1. AlN in the zinc blende structure with titanium occupying 8.33% of the cation sites and carbon 8.33% of the anion sites, zero pressure, one Al44Ti4C4N44 SQS: r2SCAN+rVV10 (remark: not checked against measurements) energy relative to the wurtzite phase 49.3 meV per formula unit
2. layered hexagonal (held flat) Al0.75Sc0.25N with Mg on 2.08% of the cation sites and Si on 2.08% of the cation sites, stress-free, one quasi-random Al34Sc12SiMgN48 cell: LDA (remark: not checked against measurements) energy relative to the wurtzite phase 67.6 meV per formula unit
3. lithium-doped cubic rocksalt ZnO (4.17% of cation sites) with a compensating oxygen deficiency of 2.08% of the O sites, zero pressure, one Zn46Li2O47 SQS: r2SCAN (remark: the same calculation in r2SCAN+rVV10 missed its lab check) energy relative to the wurtzite phase 171.0 meV per formula unit
4. zinc blende AlN co-doped with 12.5% Ca and 12.5% Sn on the cation sites, zero pressure, one Al36Ca6Sn6N48 SQS: r2SCAN (remark: not checked against measurements) energy relative to the wurtzite phase 39.6 meV per formula unit